Fe6AlSi5 (space group Immm) was studied in r2SCAN meta-GGA, where its formation enthalpy equals -0.30 eV per atom.

ScPt9Sb2 (space group P4/mmm) was studied in r2SCAN meta-GGA, where its formation enthalpy equals -0.47 eV per atom.

YAuSnTe3 (space group P2_1/m) was studied in r2SCAN+rVV10, where its formation enthalpy equals -0.74 eV per atom.

Within r2SCAN meta-GGA, Ba3SrCa5 (space group P6_3/mcm) is found to have a formation enthalpy of 0.04 eV per atom.

Within r2SCAN meta-GGA, MgZr2 (space group C2/m) is found to have a formation enthalpy of 0.01 eV per atom.

Within r2SCAN+U, YAcPuO6 (space group P-31c) is found to have a formation enthalpy of -3.31 eV per atom.

Within r2SCAN+rVV10, CdIn6Br8 (space group R-3) is found to have a formation enthalpy of -0.76 eV per atom.

Na2UCl6 (space group P4_2/mnm) was studied in r2SCAN+U, where its formation enthalpy equals -2.11 eV per atom. Experiment gives Na2UCl6 (phase not stated) a formation enthalpy of -441.6 kcal/mol (298 K).

Within r2SCAN meta-GGA, SrZnIn3 (space group Cmcm) is found to have a formation enthalpy of -0.42 eV per atom.

C12H8Cl4N2 (space group C2/c) was studied in r2SCAN+rVV10, where its formation enthalpy equals -0.10 eV per atom.

CsAgSnBr6 (space group P312) was studied in r2SCAN+rVV10, where its formation enthalpy equals -0.96 eV per atom.

CmZnAl3 (space group I4mm) was studied in r2SCAN meta-GGA, where its formation enthalpy equals -0.36 eV per atom.

Ca2CuZn4Ga3 (space group P-4m2) was studied in r2SCAN meta-GGA, where its formation enthalpy equals -0.33 eV per atom.

LaCu2Ga5 (space group Immm) was studied in r2SCAN meta-GGA, where its formation enthalpy equals -0.38 eV per atom.

Within r2SCAN meta-GGA, Cm2AsS (space group R-3m) is found to have a formation enthalpy of -1.90 eV per atom.

Pd6InSn (space group P4/mmm) was studied in r2SCAN meta-GGA, where its formation enthalpy equals -0.48 eV per atom.

Within r2SCAN meta-GGA, RbCm2F8 (space group C2/m) is found to have a formation enthalpy of -3.75 eV per atom.

Within r2SCAN meta-GGA, Cs7Au4At (space group Cm) is found to have a formation enthalpy of -0.46 eV per atom.

Within r2SCAN meta-GGA, SrAg4Bi2 (space group R-3m) is found to have a formation enthalpy of -0.25 eV per atom.

Within r2SCAN+rVV10, CsAgCdBr4 (space group P2_1/m) is found to have a formation enthalpy of -1.14 eV per atom.

Within r2SCAN+U, V3OF5 (space group C2/m) is found to have a formation enthalpy of -2.92 eV per atom.

TlSnBr3 (space group R3c) was studied in r2SCAN+rVV10, where its formation enthalpy equals -0.85 eV per atom.

Ti3BiTe (space group P2_1/m) was studied in r2SCAN meta-GGA, where its formation enthalpy equals -0.46 eV per atom.

RhRuTaO6 (space group P4_2nm) was studied in r2SCAN meta-GGA, where its formation enthalpy equals -1.84 eV per atom.

Li5SiP3 (space group Cc) was studied in r2SCAN meta-GGA, where its formation enthalpy equals -0.69 eV per atom.

Within r2SCAN+rVV10, KCaHgCl5 (space group C2/c) is found to have a formation enthalpy of -1.91 eV per atom.

ScZrRhIr (space group F-43m) was studied in r2SCAN meta-GGA, where its formation enthalpy equals -1.00 eV per atom.

Within r2SCAN meta-GGA, CoNi2Pd (space group R3m) is found to have a formation enthalpy of 0.07 eV per atom.

Within r2SCAN+rVV10, RbBCl3 (space group Pnnm) is found to have a formation enthalpy of -1.60 eV per atom.

Within r2SCAN meta-GGA, MgZnGa6 (space group P4/mmm) is found to have a formation enthalpy of 0.01 eV per atom.

Within r2SCAN meta-GGA, La2Cu2Ga (space group Cmmm) is found to have a formation enthalpy of -0.35 eV per atom.

Within r2SCAN+rVV10, K3MgIn3Br8 (space group R-3m) is found to have a formation enthalpy of -1.38 eV per atom.